DFT results

- GaAl4PSb4 [R3m], +3% biaxial strain in the (0001) plane, other dimensions held: GGA-PBEsol (remark: doubtful: the gap is so narrow that the bands may be crossed or inverted) calculated energy gap 0.0 eV
- Sn3TiC4 [No. 156]: GGA-PBEsol calculated energy gap 0.9 eV
- CsRb3Ni2O4 [Amm2]: HSE calculated energy gap 3.8 eV
- PbMgCs2Se3S [No. 8]: HSE calculated energy gap 2.1 eV
- Cs2MnCl5Br [I4mm]: GGA-PBEsol calculated energy gap 1.1 eV
- PbSnS2 [R-3m]: r²SCAN (remark: doubtful: the gap is so narrow that the bands may be crossed or inverted) calculated energy gap 0.0 eV; vs experimental value: PbSnS2 (Pnma): optical gap 1.05 eV
- AlIn5P6 [No. 156]: HISS calculated energy gap 2.2 eV
- BaLi2Te2 [No. 164]: HSE calculated energy gap 2.9 eV
- AlRh5 [No. 123]: LAK calculated energy gap 0.0 eV
- VZr2Ta2N5 [No. 187], on the lattice of Ta2Nb2VN5: SCAN calculated energy gap 0.0 eV
- Sc2TeSe3 [P1], -4.5% biaxial strain in the (010) plane: HSE calculated energy gap 0.8 eV
- W3TaSe7Te [No. 156]: rVV10 calculated energy gap 0.0 eV
- MgC2 (magnesium dicarbide) [No. 136], +0.8% biaxial strain in the (110) plane: sX-LDA calculated energy gap 3.4 eV
- CdAt2 [P-3m1]: HSE06+D3 calculated energy gap 2.2 eV
- LiCuAl2O4 [R-3m], 2 + 2 superlattice: GGA-PBEsol calculated energy gap 1.8 eV
- NiPtGe2 [No. 26]: vdW-DF-cx calculated energy gap 0.0 eV